Computed values

Within PBEsol, a (110)-oriented Sc<sub>5</sub>Co<sub>4</sub>Sn surface in P4/mmm, No. 123 (6.5-Å-thick slab) is found to have an average nearest-neighbor distance of 2.642 Å, a height difference between the highest and lowest nuclei in the film of 4.754 Å and a minimum interatomic distance of 2.480 Å. The (11-20) surface of Ti2WMoC4 in R3m (6.1 Å film) was studied in r2SCAN, where its average nearest-neighbor distance equals 2.013 Å, its height difference between the highest and lowest nuclei in the film equals 4.846 Å and its minimum interatomic distance equals 1.934 Å. a (001)-oriented BaCuSe<sub>2</sub> surface in P4/nmm, No. 129 (9.4-Å-thick slab) was studied in r2SCAN, where its average nearest-neighbor distance equals 2.662 Å, its height difference between the highest and lowest nuclei in the film equals 6.804 Å and its minimum interatomic distance equals 2.387 Å. Within r2SCAN, a (100)-oriented Ti<sub>2</sub>NbB<sub>4</sub> surface in Immm, No. 71 (7.6-Å-thick slab) is found to have an average nearest-neighbor distance of 2.004 Å, a height difference between the highest and lowest nuclei in the film of 6.204 Å and a minimum interatomic distance of 1.721 Å. The (11-20) surface of AuSb in R-3m (6.1 Å film) was studied in r2SCAN, where its average nearest-neighbor distance equals 2.714 Å, its height difference between the highest and lowest nuclei in the film equals 4.074 Å and its minimum interatomic distance equals 2.680 Å. Within PBEsol, a (100)-oriented BaVN<sub>3</sub> surface in Cmcm, No. 63 (6.4-Å-thick slab) is found to have an average nearest-neighbor distance of 1.770 Å, a height difference between the highest and lowest nuclei in the film of 5.129 Å and a minimum interatomic distance of 1.214 Å. Within PBEsol, a (10-10)-oriented MnCoGe surface in P-62m, No. 189 (10.5-Å-thick slab) is found to have an average nearest-neighbor distance of 2.366 Å, a height difference between the highest and lowest nuclei in the film of 9.167 Å and a minimum interatomic distance of 2.288 Å. Within PBEsol, a (10-11)-oriented Dy<sub>2</sub>AuAl<sub>6</sub>Si<sub>4</sub> surface in R-3m, No. 166 (3.6-Å-thick slab) (remark: not the ground state) is found to have an average nearest-neighbor distance of 2.518 Å, a height difference between the highest and lowest nuclei in the film of 5.037 Å and a minimum interatomic distance of 2.434 Å. A film with its surfaces parallel to the (100) planes of Ni<sub>2</sub>AuGa (around 9 Å in thickness, indices relative to the ordered structure's axes, outermost Ni exchanged for Co) was studied in PBEsol, where its average nearest-neighbor distance equals 2.444 Å, its geometric thickness (center to center of the outermost atoms) equals 8.023 Å and its nearest-neighbor distance between a substituted site and the rest of the film equals 2.370 Å. Within r2SCAN, a (11-20)-oriented Ti<sub>4</sub>AlGeN<sub>2</sub> surface in P-6m2, No. 187 (7.4-Å-thick slab) is found to have an average nearest-neighbor distance of 2.176 Å, a height difference between the highest and lowest nuclei in the film of 6.179 Å and a minimum interatomic distance of 1.936 Å. a (110)-oriented Ga<sub>8</sub>Sn surface in I4/mmm, No. 139 (12.3-Å-thick slab) was studied in PBEsol, where its average nearest-neighbor distance equals 2.845 Å, its height difference between the highest and lowest nuclei in the film equals 10.25 Å and its minimum interatomic distance equals 2.775 Å. a (010)-oriented TiRu<sub>3</sub>Al<sub>2</sub> surface in Cmmm, No. 65 (12.7-Å-thick slab) was studied in r2SCAN, where its average nearest-neighbor distance equals 2.574 Å, its height difference between the highest and lowest nuclei in the film equals 10.52 Å and its minimum interatomic distance equals 2.565 Å.